Calculations on NaH [Fm-3m] with PET-OMat-S (machine-learned potential) yield a formation energy of -0.22 eV per atom. Measurements on NaH (Fm-3m) find a formation enthalpy of -14 kcal/mol (298 K).